First-principles data

Task: estimate the r²SCAN result for Ba3CePu2O9 (P-3m1).
Answer: electron density of states mass 37 m_e, effective density of conduction states at 300 K 5.8e+21 per cm³, distance to the next conduction band of its spin 0.24 eV, hole density of states mass 33 m_e, effective density of valence states at 300 K 4.8e+21 per cm³ and distance to the next valence band of its spin 0.26 eV

Q: What does r²SCAN give for hexagonal CaLaCo4Si2 (P-6m2, no. 187)?
A: The mean Bader charge (Ca) is 1.38 e, the mean Bader charge (La) is 1.37 e, the mean Bader charge (Co) is -0.46 e and the mean Bader charge (Si) is -0.46 e.

Q: What does r²SCAN give for tetragonal LaAg2Zn2 (I4/mmm, no. 139)?
A: The reflectance (450 nm) is 64 %, the reflectance (550 nm) is 65 %, the reflectance (633 nm) is 65 % and the reflectance (650 nm) is 67 %.

Q: What does r²SCAN give for Cu2Au5Zn (I4/mmm)?
A: The permittivity at 633 nm (ε1) is -11 and the permittivity at 633 nm (ε2) is 5.6.

Q: What does r²SCAN give for orthorhombic Y2InAl (Amm2, no. 38)?
A: The unscreened plasma energy of free electrons is 3.14 eV, the least unscreened plasma energy over polarisations is 2.56 eV, the lowest plasmon is 12.52 eV, the plasmonic quality −ε1/ε2 at 633 nm is 0.16, the sunlight absorbed by an opaque piece is 50 % and the daylight through a 10 nm film is 41 %.

Q: What does r²SCAN give for trigonal AuSnNb2S4 (P-3m1, no. 164)?
A: The mean Bader basin volume (Au) is 23.3 Å³, the mean Bader basin volume (Sn) is 27.6 Å³, the mean Bader basin volume (Nb) is 13.1 Å³ and the mean Bader basin volume (S) is 20.7 Å³.

Task: estimate the r2SCAN+U result for ZnNi2O3(O2) (C2/m).
Answer: elastic constant (C44) 56.1 GPa, elastic constant (C55) 14.5 GPa, elastic constant (C66) 14.0 GPa, elastic constant (C15) -18.8 GPa, elastic constant (C25) -18.2 GPa and elastic constant (C35) -29.8 GPa

Task: estimate the r²SCAN result for Hf2FePdSb2 (I-42d).
Answer: hole mass (in the ab plane) 1.3 m_e and hole mass (along c) 4.4 m_e